Calculated properties

* wurtzite GaN [P63mc], P on N's site next to P on N's site, charge +1, spin 1/2, about Cs symmetry, nucleus: Ga with 3 N at 1.92 Å and 1 P at 2.29 Å, 2.29 Å from the atom with the most spin, mean of 2 alike: DFT-HSE06 (remark: this charge is never the stable one; the isotropic part lacks core polarization) isotropic hf interaction constant a of ⁶⁹Ga 46.3 MHz, ⁶⁹Ga anisotropic hyperfine parameter b (A∥ = a + 2b) 23.5 MHz
* monoclinic gallium sesquioxide, nearest-neighbor Ti_Ga–Ca_Ga pair, charge +1, spin 1/2, on the Ga site with 6 O at a mean 2.00 Å and the Ga site with 6 O at a mean 2.00 Å, about C1 symmetry, nucleus: Ga with 4 O at 1.80 to 1.91 Å, 1.91 Å from the atom with the most spin: DFT-HSE06 (remark: the isotropic part lacks core polarization) isotropic hf interaction constant a of ⁶⁹Ga -73.3 MHz, ⁶⁹Ga anisotropic hyperfine parameter b (A∥ = a + 2b) 1.93 MHz